Task: estimate the r2SCAN meta-GGA result for Al2Ga2InN5 in R3m (-1.6% biaxial strain in the (11-20) plane).
Answer: hole effective mass (harmonic mean over directions) 0.705 m₀, total energy per atom referenced to zero strain 7.838 meV per atom and ⟨σ_∥⟩ (tension positive) -6.558 GPa